[MACE-MPA-0 (machine-learned potential)] InGa3Al2P6(100) surface (space group C2), film 17.6 angstroms in thickness: surface energy γ = 0.7 J m⁻²